Calculated properties

L10 CoPt (space group P4/mmm, tetragonal), +1% uniaxial strain along [001]
functional: MEAM (force field)
strain energy per atom: 0.605 meV/atom
uniaxial stress σ (positive in tension): 1.446 GPa

monoclinic Si4GeSn3 (space group Cm, monoclinic), -3% uniaxial strain along [100]
functional: SevenNet-l3i5 (machine-learned potential)
strain energy per atom: 5.350 meV/atom
uniaxial stress σ (positive in tension): -2.187 GPa

hexagonal SiGe (space group P-6m2, hexagonal), +1% biaxial strain in the (0001) plane, other dimensions held
functional: MACE-MPA-0 (machine-learned potential)
strain energy per atom: 2.650 meV/atom
average of the two in-plane principal stresses (tension taken as positive): 1.892 GPa

trigonal In2NP (space group P3m1, trigonal), -0.75% biaxial strain in the (0001) plane
functional: HSE06 hybrid DFT
strain energy per atom: 1.222 meV/atom
average of the two in-plane principal stresses (tension taken as positive): -1.239 GPa

rhombohedral Ba2SrH3O3Br3 (space group R3, rhombohedral), +2% uniaxial strain along [11-20]
functional: BEEF-vdW
strain energy per atom: 0.831 meV/atom
uniaxial stress σ (positive in tension): 0.641 GPa

trigonal Sn2S3Te (space group P-3m1, trigonal), +1% biaxial strain in the (0001) plane
functional: r2SCAN+rVV10+SOC
strain energy per atom: 2.067 meV/atom
average of the two in-plane principal stresses (tension taken as positive): 1.274 GPa

RaSrBr4 (space group R-3m), +3% biaxial strain in the (0001) plane, other dimensions held
functional: PET-MAD-S 1.6+D3(BJ) (machine-learned potential)
strain energy per atom: 11.84 meV/atom
average of the two in-plane principal stresses (tension taken as positive): 1.618 GPa

InGaO3 II, +1.6% biaxial strain in the (11-20) plane
functional: GGA-PBEsol
strain energy per atom: 4.664 meV/atom
average of the two in-plane principal stresses (tension taken as positive): 4.272 GPa

monoclinic InSbSeTe2 (space group C2/m, monoclinic), +3% uniaxial strain along [010]
functional: r2SCAN+D3(BJ)
strain energy per atom: 4.580 meV/atom
uniaxial stress σ (positive in tension): 1.588 GPa

orthorhombic PbCd2S3 (space group Imm2, orthorhombic), +4.5% uniaxial strain along [001]
functional: GGA-PBEsol
strain energy per atom: 2.939 meV/atom
uniaxial stress σ (positive in tension): 0.838 GPa

wurtzite CdS (space group P63mc), +1.5% biaxial strain in the (0001) plane
functional: PET-MAD-S 1.6+D3(BJ) (machine-learned potential)
strain energy per atom: 3.060 meV/atom
average of the two in-plane principal stresses (tension taken as positive): 1.306 GPa

orthorhombic Nb5Ni (space group Cmmm, orthorhombic), +2% biaxial strain in the (001) plane, other dimensions held
functional: MACE-MPA-0 (machine-learned potential)
strain energy per atom: 15.49 meV/atom
average of the two in-plane principal stresses (tension taken as positive): 6.913 GPa

TaIrSi (space group F-43m), -3% uniaxial strain along [111]
functional: GGA-PBEsol
strain energy per atom: 14.60 meV/atom
uniaxial stress σ (positive in tension): -8.959 GPa

rhombohedral In4AlAs4Sb (space group R3m, rhombohedral), +1.5% shear strain between [1-100] and [11-20]
functional: GGA-PBEsol
strain energy per atom: 0.572 meV/atom
shear stress: 0.440 GPa

rhombohedral perovskite lanthanum gallium oxide, +2.4% uniaxial strain along [1-100]
functional: PET-OMat-S (machine-learned potential)
strain energy per atom: 4.178 meV/atom
uniaxial stress σ (positive in tension): 4.504 GPa

AlB2-type niobium diboride (space group P6/mmm, hexagonal), -0.8% biaxial strain in the (10-10) plane
functional: PET-OMAD-S (machine-learned potential)
strain energy per atom: 1.877 meV/atom
average of the two in-plane principal stresses (tension taken as positive): -4.211 GPa

cubic boron monoarsenide (space group F-43m, cubic), -1.5% uniaxial strain along [001]
functional: PBEsol+D3
strain energy per atom: 2.326 meV/atom
uniaxial stress σ (positive in tension): -3.618 GPa

Ir4PdAuZn6 (space group I4/mmm), +1% uniaxial strain along [001]
functional: PET-MAD-S 1.6 (machine-learned potential)
strain energy per atom: 0.584 meV/atom
uniaxial stress σ (positive in tension): 1.296 GPa

chalcopyrite CdSnAs2 (space group I-42d), +2% uniaxial strain along [110]
functional: r2SCAN+D3(BJ)
strain energy per atom: 2.295 meV/atom
uniaxial stress σ (positive in tension): 1.319 GPa

rhombohedral Pb5Se4Te (space group R-3m, rhombohedral), +2% biaxial strain in the (0001) plane, other dimensions held
functional: SevenNet-0 (machine-learned potential)
strain energy per atom: 6.595 meV/atom
average of the two in-plane principal stresses (tension taken as positive): 1.690 GPa

rocksalt titanium(IV) carbide (space group Fm-3m, cubic), +1.5% uniaxial strain along [001], other dimensions held
functional: MEAM (force field)
strain energy per atom: 3.808 meV/atom
uniaxial stress σ (positive in tension): 7.360 GPa

SrMg2P2 (space group P-3m1), +2.4% uniaxial strain along [0001]
functional: PET-MAD-S 1.6+D3(BJ) (machine-learned potential)
strain energy per atom: 3.831 meV/atom
uniaxial stress σ (positive in tension): 2.204 GPa

tetragonal AgCu8 (space group I4/mmm, tetragonal), +2.4% biaxial strain in the (001) plane
functional: GGA-PBEsol
remark: doubtful
strain energy per atom: 3.875 meV/atom

tetragonal copper indium ditelluride (space group I-42d, tetragonal), -0.5% biaxial strain in the (110) plane
functional: PET-OMAD-S (machine-learned potential)
strain energy per atom: 0.387 meV/atom
average of the two in-plane principal stresses (tension taken as positive): -0.417 GPa

zircon-type yttrium vanadate, +1.5% uniaxial strain along [001], other dimensions held
functional: PET-OMAD-S (machine-learned potential)
strain energy per atom: 2.715 meV/atom
uniaxial stress σ (positive in tension): 4.298 GPa

cubic aluminium nitride (space group F-43m, cubic), -0.5% uniaxial strain along [111]
functional: MEAM (force field)
strain energy per atom: 0.210 meV/atom
uniaxial stress σ (positive in tension): -1.292 GPa

Cu2ZnSnS4 (space group I-4), +1% uniaxial strain along [001]
functional: GGA-PBEsol
strain energy per atom: 0.322 meV/atom
uniaxial stress σ (positive in tension): 0.538 GPa

Li2CdSnS4 (space group I-42m), +3% biaxial strain in the (001) plane
functional: GGA-PBEsol
strain energy per atom: 6.180 meV/atom
average of the two in-plane principal stresses (tension taken as positive): 1.441 GPa

Cs2SrCdCl6 (space group Fm-3m), +1.6% biaxial strain in the (110) plane
functional: r2SCAN meta-GGA
strain energy per atom: 2.288 meV/atom
average of the two in-plane principal stresses (tension taken as positive): 0.687 GPa

rhombohedral Ga3BP4 (space group R3m, rhombohedral), +1% uniaxial strain along [0001]
functional: GGA-PBEsol
strain energy per atom: 1.115 meV/atom
uniaxial stress σ (positive in tension): 1.992 GPa

orthorhombic Si7C (space group Pmm2, orthorhombic), -2.4% uniaxial strain along [010]
functional: PET-MAD-S 1.6 (machine-learned potential)
strain energy per atom: 6.107 meV/atom
uniaxial stress σ (positive in tension): -4.628 GPa

KAg2SbSe4 (space group I-42m), -1% biaxial strain in the (100) plane
functional: MACE-MPA-0 (machine-learned potential)
strain energy per atom: -2.904 meV/atom
average of the two in-plane principal stresses (tension taken as positive): 0.363 GPa